Simulation summary

When Pd2MgSb(110) surface (Fm-3m) (4.6 Å film) is calculated with DFT (PBEsol), the average DOS within approximately ±0.2 eV of the Fermi level is 0.408 states/eV per atom.

We ran DFT (PBEsol) on Zn3Sr2(110) surface (Cmce) (9.9 Å film) and found that its average DOS within approximately ±0.2 eV of the Fermi level is 0.685 states/eV per atom.

When the (11-20) surface of VTlF2 (R-3m) (9.8 Å film) is calculated with hybrid DFT (HSE06), the average DOS within approximately ±0.2 eV of the Fermi level is 0.122 states/eV per atom, the electron spin polarization in an energy window around EF is 16.07 % and the maximum spin magnetic moment on a single atom is 2.448 μ_B.

When an ultrathin sheet of Ti2HfSe6 (P-31m) (2 layers) is calculated with rVV10, the average DOS within approximately ±0.2 eV of the Fermi level is 0.272 states/eV per atom.

When a (100) slab of Au6Pd2Hf (about 12 Å thick (on the ordered crystal's own axes)) is calculated with HSEsol, the average DOS within approximately ±0.2 eV of the Fermi level is 0.364 states/eV per atom.

When an ultrathin sheet of TiZr2HfTe8 (P2/m) (2 layers) is calculated with r2SCAN+SOC (remark: doubtful), the average DOS within approximately ±0.2 eV of the Fermi level is 0.221 states/eV per atom.

We ran r2SCAN+rVV10 on Cu2NiMn (I-4m2) and found that its average DOS within approximately ±0.2 eV of the Fermi level is 0.365 states/eV per atom, its average vF is 6.358 10⁵ m/s, its electron spin polarization in an energy window around EF is -13.44 % and its maximum spin magnetic moment on a single atom is 3.812 μ_B.

When GaCu2Ca2 (C2/c) is calculated with HSE12s, the average DOS within approximately ±0.2 eV of the Fermi level is 0.474 states/eV per atom.

We ran DFT (PBEsol) on Sn2Ge3C (Imm2) and found that its average DOS within approximately ±0.2 eV of the Fermi level is 0.148 states/eV per atom, its Hill-averaged shear modulus GH is 39.83 GPa, its isotropic Young's modulus in the Voigt–Reuss–Hill (VRH) scheme is 100.3 GPa, its Poisson's ratio (Voigt–Reuss–Hill average) is 0.259, its aggregate compressional wave velocity VP is 4.552 km s⁻¹ and its speed of sound (shear waves, polycrystal) is 2.597 km s⁻¹.

We ran vdW-DF3-opt1 on an ultrathin sheet of TcNa2I6 (R-3) (3 layers) and found that its average DOS within approximately ±0.2 eV of the Fermi level is 1.138 states/eV per atom.

When Pt8Te(001) surface (I4/mmm) (4.0 Å film) is calculated with DFT (PBEsol) (remark: doubtful), the average DOS within approximately ±0.2 eV of the Fermi level is 1.309 states/eV per atom.

We ran BEEF-vdW on Sn3Pd2PtY3 (P-62m) and found that its average DOS within approximately ±0.2 eV of the Fermi level is 0.355 states/eV per atom.

We ran DFT (PBEsol) on GaInTi4 (C2/m) and found that its average DOS within approximately ±0.2 eV of the Fermi level is 0.836 states/eV per atom, its Hill-averaged shear modulus GH is 59.13 GPa, its isotropic Young's modulus in the Voigt–Reuss–Hill (VRH) scheme is 152.6 GPa, its Poisson's ratio (Voigt–Reuss–Hill average) is 0.290, its aggregate compressional wave velocity VP is 5.678 km s⁻¹ and its speed of sound (shear waves, polycrystal) is 3.087 km s⁻¹.

When Sn2Ni3Cu2(010) surface (Cm) (5.8 Å film) is calculated with HISS, the average DOS within approximately ±0.2 eV of the Fermi level is 0.256 states/eV per atom.

We ran HISS on Zr3NO(0001) surface (R-3) (10.4 Å film) and found that its average DOS within approximately ±0.2 eV of the Fermi level is 0.419 states/eV per atom.

We ran DFT (r2SCAN) on AuSrAs(100) surface (I41md) (8.8 Å film) and found that its average DOS within approximately ±0.2 eV of the Fermi level is 0.338 states/eV per atom.

When GaPdZr2(110) surface (P4/mmm) (6.4 Å film) is calculated with r2SCAN+SOC, the average DOS within approximately ±0.2 eV of the Fermi level is 0.823 states/eV per atom.

When ZnPdZrMg(110) surface (F-43m) (4.6 Å film) is calculated with HISS, the average DOS within approximately ±0.2 eV of the Fermi level is 0.297 states/eV per atom.

When Ti4HfN5(110) surface (I4/mmm) (8.6 Å film) is calculated with AM05, the average DOS within approximately ±0.2 eV of the Fermi level is 0.471 states/eV per atom.

When PdRh3(100) surface (I4/mmm) (5.7 Å film) is calculated with DFT (r2SCAN), the average DOS within approximately ±0.2 eV of the Fermi level is 1.615 states/eV per atom.

We ran WC on Zn2Rh3Mo(101) surface (P4/mmm) (8.2 Å film) and found that its average DOS within approximately ±0.2 eV of the Fermi level is 0.787 states/eV per atom.

When Al6Ag(11-20) surface (R-3m) (4.3 Å film) is calculated with DFT (PBEsol), the average DOS within approximately ±0.2 eV of the Fermi level is 0.476 states/eV per atom.

We ran DFT-LDA on Ni2HfAs2 (P-3m1) and found that its average DOS within approximately ±0.2 eV of the Fermi level is 0.585 states/eV per atom.

When Ag2PtMg6(10-10) surface (P-3m1) (4.1 Å film) is calculated with hybrid DFT (HSE06) (remark: doubtful), the average DOS within approximately ±0.2 eV of the Fermi level is 0.324 states/eV per atom.